clean Cu(111), band of the twist of CH2 bonded to C and S (mixed with the rock of CH3 bonded to C; the higher in wavenumber of 2 such; one mode per cell) at the reacting site after the step EtSH → SEt* + H* (EtSH dissociates at a bond to H), cell area 0.9 nm² by r2SCAN+rVV10 (remark: the product may have lower forms) -> contrib. of named motion to band 45 %
amorphous HfO2 with 6.7 OH/nm², band of the torsion of OH bonded to Hf (the lower in wavenumber of 2 such; one mode per cell), cell area 1.2 nm² by r2SCAN+rVV10 (remark: one small patch, and a learned potential made the glass; less sure, as it couples to atoms that were held) -> contrib. of named motion to band 54 %
clean Si0.25Ge0.75(001)-2×1, band of the rock of SiH3 bonded to Si (2 modes per cell) at the reacting site after the step Si2H6(g) → Si2H5* + H* (at the two atoms of one dimer (bare Si and bare Si)), 2.5 nm² cell by r2SCAN+rVV10 (remark: the product may have lower forms) -> contrib. of named motion to band 50 %
β-Si3N4(0001) with 6.0 NH2 and 6.0 NH per nm², band of the rock of NH2 bonded to Si (2 modes per cell) at the reacting site before the step N-H* + SiMe2(NMe2)2 → N-SiMe(NMe2)2* + CH4, 1.5 nm² cell by r2SCAN+rVV10 (remark: less sure, as it couples to atoms that were held) -> contrib. of named motion to band 79 %
Q³ α-cristobalite SiO2(101) surface (4.9 SiOH nm⁻²), band of the bend of OH bonded to Si (one mode per cell) at the reacting site after the step O-HfCl3* + H2S → O-HfCl2(SH)* + HCl (earlier: HfCl4 binds at O-H and loses Cl as HCl), cell area 1.6 nm² by r2SCAN+rVV10 (remark: the product may have lower forms) -> contrib. of named motion to band 74 %
(0001)-oriented α-Al2O3 with a bare surface, band of the umbrella of CH3 bonded to N (2 modes per cell) at the reacting site after the step SiMe3(NMe2) → SiMe3* + NMe2*, cell area 1.4 nm² by r2SCAN+rVV10 (remark: the product may have lower forms) -> contrib. of named motion to band 80 %
GaN(0001), with NH2 on three in four of the top Ga atoms and NH3 on the rest, band of the scissor of NH2 bonded to Ga (mixed with the antisymmetric deformation of NH3 bonded to Ga; the highest in wavenumber of 4 such; one mode per cell), 1.0 nm² cell by r2SCAN+rVV10 (remark: the slab has an unscreened polarization field) -> contrib. of named motion to band 63 %
Co(0001), with a full layer of H in fcc hollows, band of the up-and-down vibration of H bonded to three Co (mixed with the in-plane vibration of H bonded to three Co; 16 modes per cell), 0.8 nm² cell by r2SCAN+rVV10 -> contrib. of named motion to band 78 %
bare Ru(0001), band of the scissor of CH2 bonded to C and three Ru (one mode per cell) at the reacting site before the step Et* + H* → C2H6 (earlier: C2H6 dissociates at a bond to H), 1.0 nm² cell by r2SCAN+rVV10 -> contrib. of named motion to band 73 %
a-Si2N2O with NH2, OH and NH surface densities of 1.7, 3.4 and 3.4 nm⁻², band of the bend of OH bonded to Si (mixed with the rock of NH2 bonded to Si; the 3rd highest in wavenumber of 3 such; one mode per cell), cell area 1.2 nm² by r2SCAN+rVV10 (remark: one small patch, and a learned potential made the glass) -> contrib. of named motion to band 39 %
4H-SiC(0001) with 1 ML of OH atop the surface Si atoms, band of the bend of OH bonded to Si (2 modes per cell) at the reacting site after the step O-H* + SiMe3(NMe2) → O-SiMe3* + HNMe2, cell area 1.0 nm² by r2SCAN+rVV10 (remark: an idealized termination; the product may have lower forms) -> contrib. of named motion to band 78 %
Si(001)-(2×1) slab with the remaining surface sites passivated by hydrogen, band of the rock of SiH2 bonded to Cl and Sn (one mode per cell) at the reacting site after the step SiH2Cl2(g) → SiH2Cl* + Cl* (at the two atoms of one dimer (bare Si and bare Sn)), cell area 2.4 nm² by r2SCAN+rVV10 (remark: the product may have lower forms) -> contrib. of named motion to band 78 %